DFT results

## GaAlInN3 [No. 25], neutral indium vacancy (site 2 of 2), 24-atom supercell, referenced to the pure elements
WC results
remark: doubtful: it includes the strain energy of another functional's geometry
defect formation enthalpy ΔH_f: 6.00 eV

## CoNi4Si10 [Immm], neutral Si vacancy (next to 1 Co and 3 Ni), 30-atom cell, from the pure elements
r2SCAN results
remark: doubtful: it includes the strain energy of another functional's geometry
defect formation enthalpy ΔH_f: 1.48 eV

## ordered PdNiGe0.5Si1.5 [No. 6], neutral silicon vacancy (site 3 of 3), 32-atom supercell, referenced to the pure elements
r2SCAN results
defect formation enthalpy ΔH_f: 0.99 eV

## B3 magnesium monoxide, neutral hydrogen at an interstitial site, 32-atom host supercell, O-rich regime
SevenNet-0 (machine-learned potential) results
defect formation enthalpy ΔH_f: 0.90 eV

## SnGe9Si2 [No. 156], neutral tin-on-silicon antisite defect (site 1 of 2), 36-atom supercell, referenced to the pure elements
SCAN results
remark: doubtful: it includes the strain energy of another functional's geometry
defect formation enthalpy ΔH_f: 0.04 eV

## GeSi9 [Cm], neutral Ge-on-Si antisite (site 7 of 9), 30-atom cell, Si-rich
r2SCAN+rVV10 results
remark: doubtful: it includes the strain energy of another functional's geometry
defect formation enthalpy ΔH_f: -0.10 eV

## B2 IrAl [Pm-3m], neutral Al vacancy, 32-atom cell, Al-rich
MACE-MPA-0 (machine-learned potential) results
defect formation enthalpy ΔH_f: 2.54 eV

## ordered MgSn0.5Si0.5N2 [No. 82], neutral silicon-on-tin antisite defect, 32-atom supercell, referenced to the pure elements
PBEsol results
defect formation enthalpy ΔH_f: -2.89 eV

## tantalum(IV) carbide (TaC) [No. 186], neutral tantalum vacancy (site 2 of 2), 32-atom host supercell, Ta-rich regime
PBE results
defect formation enthalpy ΔH_f: 3.95 eV

## GeBiSb3Te7 [No. 156], neutral antimony interstitial, 36-atom supercell, referenced to the pure elements
rev-vdW-DF2 results
defect formation enthalpy ΔH_f: 2.24 eV

## potassium metatantalate (KTaO3) [No. 123], neutral oxygen vacancy (site 1 of 2), (001) biaxial strain ε = -1%, 30-atom cell, relative to the pure elements
PBEsol results
remark: doubtful: it includes the strain energy of another functional's geometry
defect formation enthalpy ΔH_f: 6.25 eV

## As2Si3O9 [No. 176], neutral arsenic vacancy, 28-atom supercell, referenced to the pure elements
LDA results
remark: doubtful: it includes the strain energy of another functional's geometry
defect formation enthalpy ΔH_f: 8.36 eV

## scheelite hafnium germanate, neutral germanium-on-hafnium antisite defect, 24-atom supercell, referenced to the pure elements
PBE results
remark: doubtful
defect formation enthalpy ΔH_f: 8.10 eV

## tetragonal platinous sulfide, neutral copper at an interstitial site, 32-atom supercell at -1% equibiaxial strain parallel to (001), Pt-rich growth conditions
r2SCAN results
remark: doubtful: it includes the strain energy of another functional's geometry
defect formation enthalpy ΔH_f: 1.94 eV

## MoNbTi2N4 [No. 156], neutral nitrogen vacancy (next to 6 Ti), 32-atom supercell, referenced to the pure elements
PET-MAD-S 1.6 (machine-learned potential) results
defect formation enthalpy ΔH_f: 4.16 eV

## tetraindium tritelluride (In4Te3) [No. 166], neutral indium-on-tellurium antisite defect (site 2 of 2), 28-atom host supercell, Te-rich regime
PET-MAD-S 1.6 (machine-learned potential) results
defect formation enthalpy ΔH_f: 1.68 eV

## ordered Hf0.5Zr0.5O2 [No. 88], neutral oxygen vacancy, 24-atom supercell, referenced to the pure elements
SevenNet-l3i5+D3(BJ) (machine-learned potential) results
defect formation enthalpy ΔH_f: 6.17 eV

## TiSiC2 [No. 160], neutral carbon interstitial, 28-atom supercell, referenced to the pure elements
revPBE results
remark: doubtful: it includes the strain energy of another functional's geometry
defect formation enthalpy ΔH_f: 2.78 eV

## Zn3BeO4 [No. 121], neutral oxygen vacancy, 32-atom supercell, referenced to the pure elements
SevenNet-0 (machine-learned potential) results
defect formation enthalpy ΔH_f: 4.71 eV

## ordered LiTa0.5Nb0.5O3 [No. 146], neutral lithium vacancy (site 1 of 2), 40-atom supercell, referenced to the pure elements
PBEsol results
defect formation enthalpy ΔH_f: 5.16 eV

## Ba2H3NO6 [No. 189], neutral oxygen vacancy (3-fold site), 24-atom supercell, referenced to the pure elements
PBEsol results
defect formation enthalpy ΔH_f: 1.54 eV

## Zr2TiPtSi4 [Pm], neutral Zr vacancy (14-fold site), 32-atom cell, from the pure elements
r2SCAN results
defect formation enthalpy ΔH_f: 3.31 eV

## yttrium sesquioxide (Y2O3) [No. 167], neutral lithium at an interstitial site, 30-atom host supercell, Y-rich regime
r2SCAN+D3(BJ) results
remark: doubtful: it includes the strain energy of another functional's geometry
defect formation enthalpy ΔH_f: 1.91 eV

## titanium(II) selenide (TiSe) [No. 62], neutral selenium interstitial, 32-atom host supercell, Ti-rich regime
r2SCAN results
remark: doubtful: it includes the strain energy of another functional's geometry
defect formation enthalpy ΔH_f: 6.49 eV